Calculations on Si5C (I-4m2) (+1.5% biaxial strain in the (001) plane) with r2SCAN+D3(BJ) yield a DOS within ~0.2 eV of EF of 0.026 states/eV per atom. Calculations on MgCuGa (P-62m) (on the lattice of MgCuAl) with r²SCAN yield a DOS within ~0.2 eV of EF of 0.302 states/eV per atom. With r²SCAN, we obtain for Li5Zn4 (P-3m1) a DOS within ~0.2 eV of EF of 0.321 states/eV per atom. Calculations on Zr3C (R-3c) with AM05 yield a DOS within ~0.2 eV of EF of 0.881 states/eV per atom. Calculations on damiaoite (PtIn2) (uniaxially strained by +1.5% along [110]) with GGA-PBEsol yield a DOS within ~0.2 eV of EF of 0.379 states/eV per atom, a mean Fermi velocity ⟨vF⟩ of 11.32 10⁵ m/s, an E_strained − E_unstrained of 1.510 meV/atom and a uniaxial stress (tension positive) of 1.424 GPa. With HSE, we obtain for LaLuSbTe (R3m) a DOS within ~0.2 eV of EF of 0.351 states/eV per atom and a mean Fermi velocity ⟨vF⟩ of 7.281 10⁵ m/s. Calculations on SrTiSb (I4/mmm) ((110) biaxial strain, ε = +1%) with GGA-PBEsol yield a DOS within ~0.2 eV of EF of 1.040 states/eV per atom, an E_strained − E_unstrained of 1.629 meV/atom and an average in-plane stress (tensile positive) of 0.964 GPa. Calculations on CaLiYIn (F-43m) with HSE12s+SOC yield a DOS within ~0.2 eV of EF of 0.520 states/eV per atom, a mean Fermi velocity ⟨vF⟩ of 4.438 10⁵ m/s, a VRH shear modulus G of 29.32 GPa, an E_Hill of 70.40 GPa, a single-crystal elastic constant C11 of 64.36 GPa and a single-crystal elastic constant C12 of 26.60 GPa. With GGA-PBEsol, we obtain for BaZnGa3 (I-4m2) a DOS within ~0.2 eV of EF of 0.341 states/eV per atom, a VRH shear modulus G of 35.13 GPa, an E_Hill of 87.01 GPa, a single-crystal elastic constant C11 of 95.17 GPa, a single-crystal elastic constant C12 of 26.19 GPa and a single-crystal elastic constant C13 of 42.19 GPa. With DFT-LDA, we obtain for VTaCSe2 (P3m1) (-0.75% biaxial strain in the (11-20) plane) a DOS within ~0.2 eV of EF of 0.198 states/eV per atom, an E_strained − E_unstrained of 1.097 meV/atom and an average in-plane stress (tensile positive) of -1.491 GPa. With HISS, we obtain for Mo2TiSe6 (C2/m) (remark: doubtful) a DOS within ~0.2 eV of EF of 0.119 states/eV per atom. With r2SCAN+rVV10, we obtain for YNiCuSi2 (I-4m2) a DOS within ~0.2 eV of EF of 0.365 states/eV per atom. With r²SCAN, we obtain for BaCuAs2 (Cmcm) ((001) biaxial strain, ε = -1.5%) a DOS within ~0.2 eV of EF of 0.324 states/eV per atom, an E_strained − E_unstrained of 3.957 meV/atom and an average in-plane stress (tensile positive) of -1.857 GPa. With r²SCAN, we obtain for BaPt2In2 (I4/mmm) (under an applied pressure of 3 GPa) a DOS within ~0.2 eV of EF of 0.548 states/eV per atom. With MS1, we obtain for W2TiB2 (P4/mbm) a DOS within ~0.2 eV of EF of 0.213 states/eV per atom. With r²SCAN, we obtain for Y2CuZnAs2O2 (P-4m2) a DOS within ~0.2 eV of EF of 0.181 states/eV per atom. With r²SCAN, we obtain for Cu3Au-type Ni3Sn (uniaxially strained by -0.8% along [001]) a DOS within ~0.2 eV of EF of 0.661 states/eV per atom, a mean Fermi velocity ⟨vF⟩ of 1.511 10⁵ m/s, an E_strained − E_unstrained of 0.418 meV/atom and a uniaxial stress (tension positive) of -1.376 GPa. With GGA-PBEsol, we obtain for Ta2AlC MAX phase (P6_3/mmc) a DOS within ~0.2 eV of EF of 0.343 states/eV per atom. Calculations on MoIrGeSi (P4mm) with HSE yield a DOS within ~0.2 eV of EF of 0.386 states/eV per atom and a mean Fermi velocity ⟨vF⟩ of 5.919 10⁵ m/s. With BLYP, we obtain for BaVN3 (Cmcm) (under an applied pressure of 4 GPa) a DOS within ~0.2 eV of EF of 0.167 states/eV per atom. Calculations on MoCu2Ni (P4/mmm) with r²SCAN (remark: doubtful: a missing or small moment may come from starting with too little spin, or none) yield a DOS within ~0.2 eV of EF of 1.306 states/eV per atom and a mean Fermi velocity ⟨vF⟩ of 2.720 10⁵ m/s. With HSE, we obtain for Mg3AgGa2Al3 (P-62m) a DOS within ~0.2 eV of EF of 0.302 states/eV per atom. With HSE, we obtain for ZrCuGa2 (P4/nmm) a DOS within ~0.2 eV of EF of 0.348 states/eV per atom, a VRH shear modulus G of 66.91 GPa, an E_Hill of 166.2 GPa, a single-crystal elastic constant C11 of 200.0 GPa, a single-crystal elastic constant C12 of 74.25 GPa and a single-crystal elastic constant C13 of 63.85 GPa. With HSE, we obtain for WSiC2 (P6_3mc) a DOS within ~0.2 eV of EF of 0.262 states/eV per atom.